Within SCAN, kalsilite (KAlSiO<sub>4</sub>) (space group P6<sub>3</sub>) is found to have a conduction-band effective mass of 0.50 m₀.